Relaxed structures from a DFT study of interstitial C near the interface of Al2O3 on 4H-SiC(0001)

They can include metastable forms and reference structures, such as a clean host or a free molecule. Learned potentials proposed many of the starting structures, and made any amorphous part.

A periodic cell (Al50C76H4O81Si75, net moment 2 μB), relaxed in r2SCAN:
286
Lattice="11.0974 0 0 -0.4268 11.0892 0 0.2194 0.2714 24.2736" pbc="T T T"
C 8.18 0.8 0.15
C 10.331 3.109 0.237
C 7.331 3.751 0.238
C 4.305 4.469 0.21
C 6.488 6.668 0.221
C 0.434 8.205 0.192
C 5.579 9.649 0.189
C 0.015 0.155 0.276
C 5.186 1.546 0.338
C 3.44 7.544 0.331
C 8.675 8.939 0.264
C 2.618 10.525 0.313
C 2.231 2.37 0.377
C 1.286 5.263 0.376
C 9.458 5.997 0.426
Si 6.491 0.288 0.813
Si 8.62 2.525 0.81
Si 4.759 6.208 0.795
Si 6.893 8.418 0.789
Si 0.855 9.936 0.805
Si 0.466 1.874 0.889
Si 5.625 3.292 0.868
Si 7.736 5.462 0.905
Si 1.692 7.033 0.881
Si 3.937 9.245 0.942
Si 8.996 10.703 0.897
Si 3.503 1.115 1.009
Si 2.643 4.087 0.999
Si 9.913 7.714 0.981
Si 10.704 4.762 1.06
C 6.468 0.315 2.735
C 8.606 2.536 2.739
C 4.739 6.25 2.721
C 6.904 8.456 2.714
C 0.907 9.96 2.73
C 3.477 1.093 2.844
C 0.497 1.833 2.783
C 5.609 3.291 2.767
C 2.618 4.055 2.848
C 7.735 5.489 2.792
C 1.751 6.993 2.78
C 9.881 7.726 2.837
C 3.893 9.232 2.799
C 9.015 10.681 2.781
C 10.718 4.764 2.889
Si 1.756 0.583 3.41
Si 9.875 1.32 3.401
Si 6.897 2.044 3.375
Si 3.915 2.82 3.444
Si 8.999 4.252 3.436
Si 6.024 5.016 3.397
Si 3.047 5.784 3.421
Si 8.161 7.222 3.406
Si 5.189 7.97 3.37
Si 2.178 8.723 3.399
Si 10.302 9.46 3.41
Si 7.312 10.178 3.388
Si 4.346 10.94 3.425
Si 0.913 3.536 3.464
Si 0.059 6.499 3.461
C 1.761 0.571 5.3
C 9.874 1.317 5.298
C 6.886 2.045 5.281
C 3.904 2.799 5.323
C 0.915 3.528 5.337
C 9.008 4.261 5.32
C 6.024 5.014 5.292
C 3.046 5.762 5.311
C 0.059 6.489 5.334
C 8.16 7.226 5.298
C 5.179 7.966 5.275
C 2.186 8.709 5.295
C 10.305 9.453 5.298
C 7.31 10.176 5.285
C 4.329 10.927 5.306
Si 6.463 0.32 5.917
Si 3.47 1.066 5.924
Si 0.484 1.799 5.934
Si 8.584 2.537 5.928
Si 5.617 3.287 5.922
Si 2.623 4.031 5.941
Si 10.722 4.758 5.944
Si 7.732 5.502 5.926
Si 4.754 6.247 5.926
Si 1.765 6.984 5.94
Si 9.869 7.726 5.924
Si 6.881 8.456 5.92
Si 3.899 9.197 5.919
Si 0.911 9.936 5.927
Si 9.017 10.678 5.915
C 6.453 0.312 7.799
C 3.47 1.06 7.804
C 0.488 1.791 7.816
C 8.58 2.533 7.815
C 5.618 3.285 7.807
C 2.623 4.018 7.823
C 10.722 4.75 7.822
C 7.74 5.502 7.806
C 4.754 6.239 7.812
C 1.764 6.966 7.823
C 9.868 7.721 7.799
C 6.876 8.45 7.805
C 3.895 9.19 7.812
C 0.914 9.922 7.808
C 9.014 10.672 7.8
Si 8.149 0.802 8.434
Si 5.183 1.554 8.42
Si 2.198 2.289 8.442
Si 10.291 3.015 8.434
Si 4.335 4.511 8.439
Si 9.445 5.999 8.442
Si 3.471 7.464 8.448
Si 0.477 8.194 8.44
Si 8.582 8.945 8.434
Si 2.615 10.427 8.444
Si 10.729 11.147 8.431
Si 7.32 3.79 8.454
Si 1.333 5.237 8.454
Si 6.463 6.723 8.454
Si 5.603 9.677 8.454
C 8.129 0.79 10.328
C 5.181 1.56 10.289
C 10.279 2.994 10.312
C 4.334 4.498 10.333
C 9.459 6.005 10.313
C 6.466 6.713 10.337
C 3.459 7.452 10.343
C 0.481 8.176 10.327
C 8.575 8.944 10.31
C 2.614 10.431 10.347
C 10.732 11.127 10.314
C 2.204 2.286 10.35
C 7.329 3.802 10.369
C 1.329 5.21 10.357
C 5.594 9.668 10.358
Si 3.493 1.07 10.944
Si 0.48 1.77 10.9
Si 8.566 2.509 10.892
Si 5.627 3.274 10.916
Si 2.63 4.009 10.934
Si 10.69 4.731 10.947
Si 4.764 6.23 10.946
Si 1.747 6.93 10.94
Si 9.859 7.725 10.946
Si 3.886 9.173 10.942
Si 0.91 9.89 10.942
Si 9.003 10.658 10.898
Si 6.415 0.308 10.965
Si 7.784 5.547 11.027
Si 6.876 8.43 10.995
H 0.51 1.722 12.376
H 4.727 6.202 12.437
O 10.568 4.644 12.53
O 9.077 10.718 12.534
O 6.202 0.38 12.603
O 3.642 1.147 12.626
O 8.459 2.433 12.555
O 5.616 3.182 12.586
O 2.783 3.997 12.614
O 1.794 6.876 12.592
O 9.745 7.881 12.597
O 6.908 8.292 12.595
O 3.786 9.262 12.59
O 0.891 9.691 12.586
O 7.98 5.707 12.655
Al 4.259 10.83 13.442
Al 4.033 2.875 13.546
Al 8.1 7.395 13.542
Al 1.977 8.438 13.64
Al 6.9 2.313 13.726
Al 9.36 4.042 13.662
Al 10.144 9.406 13.667
Al 9.572 1.013 13.752
Al 2.554 5.353 13.918
O 10.336 2.576 14.16
O 10.469 11.077 14.419
O 7.967 0.993 14.586
O 5.148 1.931 14.637
O 7.733 3.722 14.564
O 8.687 8.869 14.594
O 2.696 10.087 14.567
O 3.938 4.33 14.716
O 2.862 7.016 14.659
O 0.45 8.706 14.725
Al 1.089 10.996 14.843
O 2.047 1.611 14.867
O 1.265 4.484 14.928
Al 0.728 2.733 15.066
O 9.746 5.16 15.061
O 5.125 10.487 15.1
O 7.635 6.766 15.226
Al 7.93 5.071 15.719
Al 6.693 11.127 15.739
Al 0.135 5.432 15.936
Al 3.794 9.582 15.98
Al 4.75 1.292 16.231
Al 8.161 8.326 16.196
Al 4.459 4.288 16.401
Al 2.853 7.089 16.404
Al 0.344 8.548 16.535
O 0.963 6.833 16.561
O 4.559 8.03 16.584
O 0.609 10.571 16.593
O 11.031 2.284 16.657
O 6.241 4.268 16.729
O 2.301 8.781 16.802
O 7.382 9.954 16.838
O 6.409 1.289 16.891
O 3.463 11.039 17.026
O 4.038 2.671 17.147
O 9.704 8.425 17.125
O 3.244 5.449 17.157
O 8.828 4.966 17.34
Al 0.262 0.811 17.552
O 0.343 4.622 17.56
Al 6.91 2.852 17.656
Al 10.062 3.479 17.733
O 7.233 7.403 17.675
Al 1.94 10.291 17.846
O 8.587 2.492 18.024
Al 5.591 7.974 18.005
Al 1.909 4.997 18.305
O 1.866 0.887 18.442
Al 8.507 6.368 18.366
O 9.63 11.147 18.489
Al 3.26 1.987 18.59
O 0.574 8.965 18.607
Al 7.187 10.338 18.617
O 5.564 9.614 18.737
Al 9.875 8.955 18.986
O 2.351 3.435 19.162
O 2.838 9.577 19.23
O 10.64 2.605 19.271
O 6.268 3.252 19.333
Al 9.219 1.392 19.413
O 4.972 5.578 19.403
C 4.714 6.859 19.435
O 9.758 7.115 19.357
O 1.714 6.272 19.518
Al 1.84 8.082 19.498
O 7.401 0.776 19.568
O 4.558 1.078 19.572
O 8.134 9.232 19.564
Al 4.295 10.386 19.637
O 7.988 5.497 19.809
Al 6.435 4.84 20.055
Al 0.999 2.842 20.189
Al 6.05 1.9 20.446
Al 9.396 6.273 20.916
O 10.16 9.511 20.879
O 9.707 0.968 21.128
O 1.601 1.411 21.099
O 0.706 4.239 21.196
O 2.456 7.937 21.156
Al 1.506 5.927 21.416
Al 8.455 9.161 21.365
O 4.357 10.04 21.376
O 4.526 2.617 21.61
O 11.021 6.929 21.644
Al 4.031 7.189 21.568
Al -0.18 11.168 21.561
O 8.238 7.375 21.716
O 7.325 2.275 21.801
O 3.37 5.542 21.761
O 6.436 5.029 21.861
O 5.664 7.838 21.905
O 9.27 4.695 22.01
O 1.074 9.892 22.001
O 7.209 10.339 21.955
Al 3.083 1.57 22.119
Al 2.751 9.518 22.204
Al 8.422 0.873 22.402
Al -0.082 8.566 22.502
Al 5.692 9.582 22.509
Al 7.712 3.894 22.562
Al 4.035 4.125 22.641
Al 6.845 6.724 22.558
Al 10.874 4.225 22.743
O 9.335 9.188 23.109
O 2.969 11.157 23.092
O 11.053 0.67 23.17
O 2.656 2.914 23.182
O 1.157 5.363 23.231
O 3.55 8.178 23.169
H 5.384 1.816 23.518
H 9.726 6.304 23.612

A periodic cell (Al50C76H4O81Si75, charge -2), relaxed in r2SCAN:
286
Lattice="11.0974 0 0 -0.4268 11.0892 0 0.2194 0.2714 24.2736" pbc="T T T"
C 8.16 0.831 0.161
C 10.283 3.095 0.234
C 7.266 3.768 0.222
C 4.228 4.43 0.175
C 6.383 6.694 0.16
C 5.547 9.696 0.204
C 0.028 0.085 0.323
C 5.145 1.532 0.336
C 0.386 8.206 0.26
C 8.628 8.916 0.263
C 2.597 10.441 0.272
C 2.184 2.305 0.375
C 1.242 5.246 0.379
C 9.405 5.998 0.437
C 3.37 7.464 0.438
Si 6.463 0.299 0.833
Si 8.565 2.55 0.804
Si 5.564 3.284 0.844
Si 4.69 6.169 0.802
Si 6.828 8.424 0.755
Si 0.42 1.843 0.878
Si 7.656 5.486 0.854
Si 1.646 7.007 0.929
Si 3.905 9.2 0.926
Si 0.852 9.89 0.882
Si 8.962 10.689 0.861
Si 3.462 1.056 0.984
Si 2.586 4.046 0.978
Si 9.861 7.709 1.01
Si 10.657 4.754 1.056
C 8.558 2.531 2.744
C 4.701 6.208 2.742
C 6.859 8.44 2.708
C 6.436 0.304 2.753
C 3.441 1.043 2.835
C 0.453 1.801 2.784
C 5.563 3.268 2.763
C 2.572 4.015 2.842
C 7.678 5.485 2.774
C 1.682 6.953 2.837
C 3.86 9.185 2.803
C 0.89 9.921 2.787
C 8.986 10.664 2.768
C 10.67 4.742 2.894
C 9.833 7.705 2.867
Si 1.721 0.553 3.421
Si 9.829 1.305 3.396
Si 6.853 2.032 3.38
Si 3.872 2.783 3.432
Si 8.947 4.245 3.429
Si 5.98 4.991 3.401
Si 2.999 5.748 3.427
Si 8.11 7.207 3.406
Si 5.152 7.934 3.372
Si 2.149 8.678 3.428
Si 10.266 9.439 3.423
Si 7.278 10.157 3.381
Si 4.311 10.899 3.424
Si 0.867 3.51 3.46
Si 0.005 6.473 3.49
C 1.725 0.55 5.314
C 9.833 1.297 5.303
C 6.846 2.025 5.292
C 3.865 2.77 5.323
C 0.874 3.505 5.343
C 8.966 4.244 5.325
C 5.987 4.986 5.303
C 3.009 5.73 5.325
C 8.117 7.205 5.308
C 5.144 7.938 5.287
C 2.155 8.68 5.324
C 10.266 9.434 5.316
C 7.276 10.153 5.29
C 4.293 10.897 5.314
C 0.012 6.464 5.363
Si 6.427 0.297 5.924
Si 3.436 1.04 5.933
Si 0.445 1.777 5.942
Si 8.544 2.519 5.934
Si 5.576 3.262 5.93
Si 2.585 4.003 5.948
Si 7.691 5.482 5.935
Si 4.717 6.219 5.936
Si 9.826 7.705 5.94
Si 6.844 8.434 5.93
Si 3.867 9.169 5.934
Si 0.877 9.912 5.941
Si 8.979 10.659 5.926
Si 10.68 4.734 5.956
Si 1.728 6.954 5.956
C 6.419 0.289 7.812
C 3.437 1.036 7.817
C 0.452 1.77 7.826
C 8.542 2.515 7.826
C 5.58 3.262 7.818
C 2.587 3.994 7.835
C 10.688 4.727 7.838
C 7.704 5.482 7.818
C 4.721 6.216 7.828
C 1.733 6.941 7.84
C 9.833 7.703 7.817
C 6.844 8.431 7.82
C 3.864 9.167 7.829
C 0.881 9.899 7.824
C 8.978 10.656 7.814
Si 5.149 1.532 8.439
Si 10.255 2.994 8.448
Si 10.696 11.126 8.445
Si 8.113 0.784 8.454
Si 2.164 2.267 8.457
Si 7.279 3.772 8.468
Si 4.299 4.488 8.457
Si 1.302 5.216 8.475
Si 9.409 5.98 8.454
Si 6.431 6.704 8.471
Si 3.439 7.442 8.468
Si 0.448 8.169 8.459
Si 8.549 8.929 8.453
Si 5.571 9.654 8.474
Si 2.585 10.403 8.46
C 5.149 1.538 10.308
C 10.244 2.976 10.325
C 9.428 5.99 10.32
C 0.461 8.15 10.347
C 8.55 8.932 10.329
C 10.703 11.108 10.325
C 8.092 0.775 10.351
C 2.173 2.267 10.364
C 7.286 3.79 10.38
C 4.302 4.477 10.351
C 1.303 5.195 10.38
C 6.439 6.697 10.357
C 3.433 7.433 10.363
C 5.564 9.641 10.378
C 2.588 10.407 10.359
Si 0.45 1.753 10.913
Si 8.524 2.503 10.909
Si 8.975 10.65 10.926
Si 6.376 0.28 10.996
Si 3.462 1.045 10.968
Si 5.587 3.25 10.954
Si 2.599 3.988 10.968
Si 10.661 4.717 10.953
Si 7.758 5.532 11.047
Si 4.738 6.209 10.963
Si 1.732 6.91 10.987
Si 9.837 7.71 10.962
Si 6.855 8.413 11.02
Si 3.856 9.153 10.975
Si 0.885 9.869 10.956
H 0.483 1.709 12.386
O 10.534 4.652 12.53
H 4.708 6.183 12.454
O 6.152 0.313 12.621
O 3.595 1.112 12.634
O 8.398 2.479 12.562
O 5.56 3.153 12.62
O 2.752 3.988 12.638
O 1.841 6.866 12.645
O 9.748 7.87 12.607
O 6.911 8.273 12.617
O 3.744 9.231 12.625
O 0.877 9.67 12.59
O 9.062 10.729 12.556
O 7.971 5.692 12.675
Al 4.239 10.805 13.54
Al 3.923 2.817 13.611
Al 8.116 7.41 13.588
Al 9.3 4.084 13.66
Al 2.048 8.477 13.705
Al 10.209 9.406 13.687
Al 9.577 1.015 13.787
Al 6.873 2.351 13.763
Al 2.576 5.409 13.954
O 10.303 2.609 14.132
O 10.527 11.108 14.393
O 7.943 1.019 14.567
O 5.093 1.831 14.626
O 7.689 3.762 14.599
O 8.748 8.859 14.608
O 2.725 10.128 14.609
O 3.939 4.347 14.727
O 0.488 8.715 14.741
O 2.061 1.729 14.802
O 2.903 7.068 14.757
O 1.238 4.558 14.885
Al 1.144 11.083 14.889
Al 0.694 2.808 15.046
O 9.713 5.212 15.029
O 5.184 10.366 15.159
O 7.605 6.817 15.269
Al 7.9 5.119 15.768
Al 6.692 11.164 15.757
Al 0.108 5.507 15.905
Al 8.173 8.402 16.239
Al 3.895 9.564 16.189
Al 4.744 1.355 16.289
Al 4.447 4.37 16.426
Al 2.829 7.125 16.543
O 10.971 2.288 16.597
O 0.938 6.887 16.581
Al 0.381 8.617 16.552
O 0.609 10.637 16.599
O 6.233 4.329 16.789
O 7.598 10.102 16.785
O 6.419 1.369 16.869
O 2.289 8.855 16.879
O 4.486 7.942 16.958
O 3.396 11.117 16.971
O 4 2.755 17.087
O 9.745 8.494 17.148
O 3.206 5.452 17.21
O 8.871 5.098 17.333
O 0.346 4.598 17.439
Al 0.249 0.878 17.566
Al 10.051 3.535 17.699
Al 6.846 2.891 17.776
O 7.249 7.534 17.765
Al 1.957 10.384 17.909
O 8.562 2.625 18.04
Al 1.838 4.978 18.313
O 5.545 9.897 18.289
O 1.838 0.985 18.409
Al 8.537 6.471 18.397
Al 5.604 7.961 18.413
Al 3.255 2.05 18.541
Al 7.205 10.462 18.535
O 9.646 11.217 18.546
O 0.55 9.187 18.71
Al 9.829 9.111 18.964
O 10.674 2.625 19.204
O 2.336 3.439 19.16
O 4.578 1.188 19.315
Al 9.201 1.501 19.421
O 6.168 3.351 19.416
O 5.228 6.287 19.45
O 9.7 7.295 19.432
O 2.851 9.852 19.42
O 7.468 0.881 19.518
O 1.466 6.085 19.541
O 8.113 9.393 19.587
Al 4.506 10.452 19.648
O 8.035 5.514 19.797
Al 6.382 5.025 19.966
Al 1.606 8.682 20.009
Al 1.016 2.81 20.183
O 5.195 8.693 20.192
Al 5.885 1.828 20.53
Al 4.165 6.718 20.848
O 2.649 7.597 20.909
Al 9.313 6.372 20.956
O 10.164 9.692 20.956
O 1.589 1.31 21.056
O 9.735 1.213 21.218
O 0.65 4.123 21.257
Al 1.494 5.86 21.311
O 4.98 11.169 21.276
Al 8.448 9.246 21.39
O 3.353 5.262 21.509
Al 10.818 11.304 21.506
O 4.439 2.534 21.599
O 8.049 7.486 21.645
O 10.97 6.953 21.694
C 5.114 8.306 21.669
O 1.343 9.398 21.675
O 7.272 2.404 21.822
O 6.348 5.194 21.798
Al 3.131 1.316 22.08
O 9.21 4.797 22.052
O 7.383 10.495 22.055
Al 3.043 8.915 22.213
Al 8.361 1.066 22.398
Al 6.534 7.005 22.432
Al 7.601 4.056 22.516
Al 5.715 10.03 22.469
Al 3.922 3.992 22.589
Al -0.042 8.567 22.572
Al 10.807 4.253 22.741
O 3.023 10.807 23.022
O 9.333 9.095 23.131
O 0.387 0.326 23.177
O 2.651 2.685 23.183
O 1.159 5.32 23.226
O 3.09 7.624 23.355
H 5.362 1.79 23.515
H 9.694 6.333 23.625

A periodic cell (Al50C76H4O81Si75, charge -2), relaxed in r2SCAN:
286
Lattice="11.0974 0 0 -0.4268 11.0892 0 0.2194 0.2714 24.2736" pbc="T T T"
C 6.423 6.704 0.07
C 0.424 8.258 0.132
C 8.198 0.843 0.161
C 10.333 3.117 0.22
C 7.32 3.769 0.203
C 4.288 4.472 0.177
C 5.587 9.718 0.247
C 0.035 0.111 0.291
C 5.183 1.557 0.342
C 3.485 7.587 0.308
C 8.63 8.938 0.284
C 2.585 10.521 0.348
C 2.23 2.369 0.354
C 1.281 5.29 0.358
C 9.447 6.019 0.39
Si 4.75 6.223 0.741
Si 6.505 0.322 0.832
Si 8.611 2.561 0.794
Si 5.616 3.314 0.842
Si 7.691 5.508 0.803
Si 1.71 7.076 0.799
Si 6.851 8.427 0.762
Si 0.465 1.868 0.85
Si 3.934 9.272 0.949
Si 0.861 9.935 0.876
Si 8.986 10.71 0.879
Si 3.496 1.12 1.004
Si 2.64 4.093 0.958
Si 10.694 4.785 1.03
Si 9.898 7.737 0.954
C 8.6 2.563 2.733
C 7.716 5.518 2.738
C 4.735 6.261 2.701
C 1.757 7.016 2.736
C 6.885 8.462 2.709
C 6.47 0.345 2.755
C 3.471 1.102 2.847
C 0.489 1.832 2.762
C 5.602 3.308 2.757
C 2.608 4.064 2.823
C 9.881 7.739 2.821
C 3.889 9.256 2.818
C 0.9 9.956 2.776
C 9.01 10.693 2.776
C 10.711 4.78 2.866
Si 1.75 0.592 3.41
Si 9.864 1.336 3.386
Si 6.892 2.071 3.373
Si 3.906 2.835 3.429
Si 0.905 3.546 3.436
Si 8.984 4.283 3.404
Si 6.016 5.037 3.372
Si 3.043 5.797 3.387
Si 0.064 6.517 3.432
Si 8.149 7.236 3.379
Si 5.177 7.98 3.362
Si 2.184 8.731 3.406
Si 10.29 9.469 3.413
Si 7.303 10.188 3.377
Si 4.345 10.957 3.431
C 1.753 0.585 5.303
C 9.865 1.332 5.293
C 6.878 2.066 5.284
C 3.895 2.816 5.318
C 0.906 3.54 5.322
C 8.999 4.283 5.303
C 6.018 5.03 5.282
C 3.037 5.775 5.295
C 0.058 6.504 5.318
C 8.154 7.239 5.286
C 5.171 7.977 5.277
C 2.182 8.717 5.305
C 10.293 9.465 5.303
C 7.302 10.188 5.283
C 4.322 10.944 5.316
Si 6.457 0.337 5.916
Si 3.463 1.083 5.925
Si 0.475 1.813 5.929
Si 8.576 2.558 5.92
Si 5.608 3.306 5.919
Si 2.613 4.047 5.931
Si 10.716 4.774 5.929
Si 7.723 5.518 5.917
Si 4.744 6.259 5.919
Si 1.761 6.994 5.939
Si 9.862 7.736 5.917
Si 6.873 8.467 5.914
Si 3.895 9.209 5.921
Si 0.903 9.947 5.927
Si 9.007 10.692 5.913
C 6.446 0.327 7.801
C 3.46 1.075 7.809
C 0.479 1.805 7.814
C 8.57 2.55 7.813
C 5.606 3.3 7.811
C 2.611 4.035 7.823
C 10.715 4.765 7.817
C 7.73 5.514 7.805
C 4.742 6.25 7.813
C 1.756 6.979 7.828
C 9.861 7.731 7.797
C 6.868 8.464 7.804
C 3.889 9.204 7.817
C 0.905 9.935 7.81
C 9.006 10.687 7.8
Si 8.14 0.816 8.436
Si 5.174 1.568 8.427
Si 2.188 2.307 8.447
Si 10.282 3.031 8.431
Si 9.436 6.011 8.442
Si 0.469 8.207 8.447
Si 8.574 8.956 8.435
Si 2.607 10.439 8.449
Si 10.721 11.161 8.435
Si 7.306 3.803 8.46
Si 4.322 4.524 8.45
Si 1.324 5.253 8.466
Si 6.452 6.737 8.453
Si 3.463 7.48 8.459
Si 5.596 9.693 8.461
C 8.119 0.798 10.329
C 5.17 1.569 10.297
C 10.269 3.007 10.307
C 9.448 6.017 10.315
C 6.455 6.727 10.333
C 0.471 8.191 10.334
C 8.568 8.954 10.311
C 2.605 10.441 10.346
C 10.724 11.14 10.319
C 2.192 2.305 10.354
C 7.312 3.81 10.383
C 4.321 4.51 10.352
C 1.318 5.23 10.379
C 3.453 7.473 10.356
C 5.588 9.684 10.368
Si 3.477 1.075 10.948
Si 0.47 1.785 10.904
Si 8.558 2.515 10.894
Si 5.608 3.277 10.948
Si 8.995 10.667 10.907
Si 6.405 0.322 10.985
Si 2.616 4.025 10.967
Si 10.674 4.741 10.954
Si 7.77 5.561 11.031
Si 4.756 6.247 10.956
Si 1.741 6.957 10.972
Si 9.851 7.738 10.958
Si 6.869 8.442 11.001
Si 3.881 9.198 10.971
Si 0.906 9.904 10.96
H 0.494 1.744 12.378
H 4.736 6.221 12.445
O 10.526 4.632 12.532
O 9.06 10.714 12.542
O 6.202 0.414 12.626
O 3.601 1.144 12.614
O 8.453 2.409 12.55
O 5.582 3.149 12.619
O 2.767 4.004 12.647
O 1.802 6.936 12.617
O 9.735 7.889 12.607
O 6.903 8.303 12.597
O 3.796 9.305 12.613
O 0.905 9.713 12.596
O 7.947 5.729 12.651
Al 3.976 2.808 13.581
Al 8.07 7.39 13.572
Al 4.25 10.867 13.558
Al 6.896 2.248 13.699
Al 9.346 4.018 13.688
Al 2.011 8.465 13.69
Al 10.121 9.393 13.706
Al 9.56 0.99 13.781
Al 2.579 5.316 14.032
O 10.322 2.555 14.17
O 10.451 11.062 14.439
O 7.704 3.692 14.537
O 7.948 0.964 14.597
O 5.04 1.726 14.614
O 8.666 8.834 14.627
O 2.727 10.084 14.626
O 2.872 7.007 14.731
O 0.456 8.755 14.742
O 3.946 4.257 14.756
O 2.021 1.591 14.858
Al 1.079 10.954 14.894
O 1.233 4.466 14.961
Al 0.708 2.712 15.093
O 9.72 5.142 15.058
O 7.588 6.738 15.229
O 5.168 10.346 15.17
Al 7.864 5.035 15.729
Al 6.683 11.116 15.788
Al 0.09 5.421 15.975
Al 3.851 9.493 16.143
Al 4.719 1.266 16.297
Al 8.097 8.306 16.256
Al 4.445 4.302 16.471
Al 2.8 7.081 16.512
O 0.89 6.846 16.555
Al 0.31 8.56 16.562
O 0.577 10.582 16.639
O 11.018 2.285 16.677
O 6.244 4.247 16.698
O 2.237 8.792 16.813
O 6.392 1.313 16.893
O 7.412 9.98 16.878
O 4.461 7.904 16.955
O 3.109 5.371 17.074
O 9.675 8.457 17.133
O 3.458 10.999 17.085
O 4.014 2.664 17.154
O 8.821 4.943 17.318
Al 0.258 0.829 17.621
O 0.312 4.643 17.622
Al 6.874 2.878 17.738
O 7.216 7.359 17.702
Al 10.038 3.479 17.762
Al 1.907 10.244 17.91
O 8.566 2.498 18.053
Al 1.906 4.981 18.336
Al 8.464 6.307 18.387
O 1.87 0.876 18.469
Al 5.588 7.694 18.47
Al 3.255 1.983 18.614
Al 7.081 10.322 18.638
O 9.652 11.145 18.572
O 0.486 9.02 18.704
O 5.492 9.602 18.73
O 4.828 5.723 19.031
Al 9.771 8.971 18.989
O 2.329 3.415 19.174
O 10.652 2.574 19.255
O 9.716 7.1 19.336
O 2.781 9.55 19.33
Al 9.185 1.393 19.439
O 6.187 3.355 19.354
O 4.561 1.091 19.515
O 1.991 6.32 19.52
O 7.38 0.8 19.556
O 8.059 9.235 19.569
Al 4.26 10.389 19.651
O 7.981 5.377 19.801
Al 6.238 5.144 19.977
Al 1.534 8.385 19.992
Al 0.987 2.832 20.209
Al 6.017 1.968 20.444
Al 3.842 6.534 20.407
C 5.615 7.337 20.493
Al 9.373 6.207 20.876
O 9.985 9.521 20.978
O 1.569 1.376 21.1
O 9.737 1.071 21.177
O 0.66 4.255 21.17
O 2.578 7.671 21.297
Al 8.158 9.066 21.401
O 4.294 10.22 21.41
O 3.313 5.215 21.528
Al 1.561 5.918 21.482
O -0.019 6.972 21.532
O 1.161 9.609 21.51
Al 10.86 11.138 21.461
O 4.548 2.461 21.635
O 6.199 8.408 21.571
O 7.327 2.308 21.783
O 8.285 7.229 21.756
O 6.27 4.889 21.852
O 9.267 4.665 22
O 7.187 10.53 22.026
Al 3.067 1.458 22.128
Al 6.611 6.764 22.236
Al 2.843 9.335 22.163
Al 8.401 0.961 22.4
Al 10.883 8.598 22.431
Al 7.66 3.933 22.493
Al 4.155 4.062 22.559
Al 5.618 9.757 22.556
Al 10.851 4.222 22.717
O 11.268 0.327 23.148
O 9.2 9.101 23.139
O 2.74 11.015 23.121
O 2.694 2.846 23.17
O 1.15 5.363 23.217
O 3.919 8.424 23.233
H 5.389 1.805 23.522
H 9.707 6.34 23.575
